DFT results

[ωB97M-V//ωB97X-D3(BJ)] gaseous WF5(NCO), name: pentafluoro(isocyanato)tungsten: W(5d) character of the attached electron's orbital at the anion's equilibrium geometry = 64 %, F(2p) character of the attached electron's orbital at the anion's equilibrium geometry = 20 %, proportion of the added electron's orbital lying outside the occupied shells of the free atoms at the optimized anion geometry = 5 %, rms radius of the anion orbital holding the extra electron after geometry relaxation = 1.6 angstrom
[ωB97M-V//ωB97X-D3(BJ)] gaseous WOF4(AsH3), name: (arsine)tetrafluorooxotungsten: W(5d) character of the attached electron's orbital at the anion's equilibrium geometry = 71 %, F(2p) character of the attached electron's orbital at the anion's equilibrium geometry = 23 %, proportion of the added electron's orbital lying outside the occupied shells of the free atoms at the optimized anion geometry = 6 %, rms radius of the anion orbital holding the extra electron after geometry relaxation = 1.3 angstrom
[ωB97M-V//ωB97X-D3(BJ)] gaseous WCl5(NHMe), name: pentachloro(methylamido)tungsten: W(5d) character of the attached electron's orbital at the anion's equilibrium geometry = 67 %, Cl(3p) character of the attached electron's orbital at the anion's equilibrium geometry = 27 %, rms radius of the anion orbital holding the extra electron after geometry relaxation = 1.7 angstrom
[ωB97M-V//ωB97X-D3(BJ)] gaseous WF5(OiPr), name: pentafluoro(isopropoxo)tungsten: W(5d) character of the attached electron's orbital at the anion's equilibrium geometry = 66 %, F(2p) character of the attached electron's orbital at the anion's equilibrium geometry = 26 %, proportion of the added electron's orbital lying outside the occupied shells of the free atoms at the optimized anion geometry = 7 %, rms radius of the anion orbital holding the extra electron after geometry relaxation = 1.3 angstrom
[ωB97M-V//ωB97X-D3(BJ)] gaseous WCp2H2, name: bis(cyclopentadienyl)dihydridotungsten (remark: the ion is at best metastable): W(5d) character of the attached electron's orbital at the anion's equilibrium geometry = 54 %, C(2p) character of the attached electron's orbital at the anion's equilibrium geometry = 34 %, H(1s) character of the attached electron's orbital at the anion's equilibrium geometry = 6 %, rms radius of the anion orbital holding the extra electron after geometry relaxation = 2.0 angstrom